First-principles data

* Fe-Pt-Pd compound Fe3Pt2Pd, (101)-oriented slab, ~10 Å slab cut parallel to {301} of the tetragonal parent structure, with Mn occupying the outermost Pt sites: PBEsol work function 4.3 eV
* lanthanum gold gallium antimonide (La2Au4Ga3Sb) (P-4m2, No. 115), neutral vacant Ga site (Vac_{Ga}) (5-fold site), cell size N_atoms = 30: r²SCAN density of states within about 0.4 eV of the Fermi level 0.469 states/eV per atom
* cotunnite-type manganese(II) fluoride: N12 (remark: not the ground state) net moment 1.7 μB/atom
* Sr-La-Co compound SrLaCo (Cmcm, No. 63), (001) facet, 7.9-Å-thick slab: r²SCAN work function 2.4 eV
* Y2Lu2As2SbBi (P2/m): BEEF-vdW (remark: doubtful: it includes the strain energy of another functional's geometry) energy of formation -1.1 eV/atom
* lutetium hafnium oxide (Lu4Hf3O12) (P-1, No. 2): PBEsol volume 12 Å³/atom
* ZrSHBr (R3m, No. 160): rVV10 bulk modulus 46 GPa
* Sc4Pt3Ga (R-3m): r²SCAN calculated band gap 0.0 eV
* ordered Hf0.5Ti1.5C (P6_3/mmc, No. 194), neutral N at an interstitial site (N_{i}), 48-atom supercell, referenced to the pure elements: r2SCAN+SOC (remark: doubtful: it includes the strain energy of another functional's geometry) defect formation energy -4.0 eV
* ε-Ti2N (P42/mnm): r2SCAN+SOC density of states within about 0.4 eV of the Fermi level 0.467 states/eV per atom
* Y2Cu2O5 (C2/m), (100) surface, 22.9 Å film: HSE06 (remark: doubtful: it includes the strain energy of another functional's geometry) surface energy 0.7 J/m2
* calcium zirconium oxide (Ca2Zr3O8) (C2/m, No. 12): PBEsol mean electron mass 1.04 m_e
* yttrium molybdenum oxide (Y2Mo2O7) (I4_1/amd, No. 141), C-on-O substitution (C_{O}) (next to 4 Y), site fraction 1/28: PBEsol largest spin moment on one atom 1.134 μB
* Mg12In3Ga (P4/mmm), Au substituting for Mg (site 4 of 5), 1 in 48: optB88-vdW density of states within about 0.4 eV of the Fermi level 0.352 states/eV per atom
* LaRh4In6 (I-42m), (001) surface, 14.9 Å film: r2SCAN+SOC density of states within about 0.2 eV of the Fermi level 0.502 states/eV per atom
* nickel gallium sulfide (Ni2GaS3) (Cc, No. 9), (010) facet, 16.2-Å-thick slab: r2SCAN+rVV10 work function 5.6 eV